Computed values

* RhCoV2 (P4/mmm): r2SCAN Vzz(V) 1.11 ×10²¹ V/m², EFG asymmetry (V) 0.00, magnitude of the V quadrupole coupling constant 1.39 MHz, highest zero-field quadrupole resonance frequency of the V nuclei 0.299 MHz, Vzz(Co) -0.51 ×10²¹ V/m², EFG asymmetry (Co) 0.00
* Sc2MgRuC (P4/mmm): r2SCAN Vzz(Sc) -7.25 ×10²¹ V/m², EFG asymmetry (Sc) 0.66, magnitude of the Sc quadrupole coupling constant 38.6 MHz, highest zero-field quadrupole resonance frequency of the Sc nuclei 7.89 MHz, Vzz(Mg) -0.74 ×10²¹ V/m², EFG asymmetry (Mg) 0.00
* InAg14Cu (Amm2): r2SCAN Vzz(Cu) 0.92 ×10²¹ V/m², EFG asymmetry (Cu) 0.84, magnitude of the Cu quadrupole coupling constant 4.92 MHz, highest zero-field quadrupole resonance frequency of the Cu nuclei 2.73 MHz, Vzz(In) 1.29 ×10²¹ V/m², EFG asymmetry (In) 0.52
* Au4Pd5Ti (C2/m): r2SCAN Vzz(Ti) 1.74 ×10²¹ V/m², EFG asymmetry (Ti) 0.18, magnitude of the Ti quadrupole coupling constant 10.4 MHz, highest zero-field quadrupole resonance frequency of the Ti nuclei 2.21 MHz
* OsNa3K2O6 (C2/m): r2SCAN Vzz(K) 3.27 ×10²¹ V/m², EFG asymmetry (K) 0.58, magnitude of the K quadrupole coupling constant 4.76 MHz, highest zero-field quadrupole resonance frequency of the K nuclei 2.51 MHz
* CaAg2Se2O6 (C2/m): r2SCAN Vzz(Se) -32.9 ×10²¹ V/m², EFG asymmetry (Se) 0.11
* Ga7Sr2Si (P-4m2): r2SCAN Vzz(Sr) 1.24 ×10²¹ V/m², EFG asymmetry (Sr) 0.29, magnitude of the Sr quadrupole coupling constant 9.16 MHz, highest zero-field quadrupole resonance frequency of the Sr nuclei 1.52 MHz, Vzz(Si) -3.86 ×10²¹ V/m², EFG asymmetry (Si) 0.00
* Ca2ZrWO6 (P21/c): r²SCAN+U Vzz(Ca) -2.23 ×10²¹ V/m², EFG asymmetry (Ca) 0.31, magnitude of the Ca quadrupole coupling constant 2.20 MHz, highest zero-field quadrupole resonance frequency of the Ca nuclei 0.467 MHz, Vzz(Zr) -5.73 ×10²¹ V/m², EFG asymmetry (Zr) 0.56
* Ga2AuPd6 (Fmmm): r2SCAN Vzz(Ga) -1.94 ×10²¹ V/m², EFG asymmetry (Ga) 0.16, magnitude of the Ga quadrupole coupling constant 8.01 MHz, highest zero-field quadrupole resonance frequency of the Ga nuclei 4.02 MHz
* La8O8Te3Se (P4/mmm): r2SCAN Vzz(Se) -3.30 ×10²¹ V/m², EFG asymmetry (Se) 0.00
* KAgSe (P63/mmc): r²SCAN+rVV10 Vzz(Se) -15.6 ×10²¹ V/m², EFG asymmetry (Se) 0.00
* CuNiZrSc (Amm2): r2SCAN Vzz(Cu) 6.06 ×10²¹ V/m², EFG asymmetry (Cu) 0.28, magnitude of the Cu quadrupole coupling constant 32.2 MHz, highest zero-field quadrupole resonance frequency of the Cu nuclei 16.3 MHz
* NbTa4Zr (P-3m1): r2SCAN Vzz(Zr) -0.72 ×10²¹ V/m², EFG asymmetry (Zr) 0.00, magnitude of the Zr quadrupole coupling constant 3.08 MHz, highest zero-field quadrupole resonance frequency of the Zr nuclei 0.925 MHz, Vzz(Nb) 4.67 ×10²¹ V/m², EFG asymmetry (Nb) 0.00
* CrTlS2 (P21/m): r2SCAN Vzz(Tl) -14.6 ×10²¹ V/m², EFG asymmetry (Tl) 0.08, Vzz(Cr) 0.87 ×10²¹ V/m², EFG asymmetry (Cr) 0.28, magnitude of the Cr quadrupole coupling constant 3.14 MHz, highest zero-field quadrupole resonance frequency of the Cr nuclei 1.59 MHz
* TiScP2 (R-3m): r2SCAN Vzz(Sc) 0.49 ×10²¹ V/m², EFG asymmetry (Sc) 0.00, magnitude of the Sc quadrupole coupling constant 2.62 MHz, highest zero-field quadrupole resonance frequency of the Sc nuclei 0.562 MHz, Vzz(Ti) -1.05 ×10²¹ V/m², EFG asymmetry (Ti) 0.00
* InBi2O4Cl (P4/mmm): r2SCAN Vzz(Cl) 1.44 ×10²¹ V/m², EFG asymmetry (Cl) 0.00, magnitude of the Cl quadrupole coupling constant 2.85 MHz, highest zero-field quadrupole resonance frequency of the Cl nuclei 1.43 MHz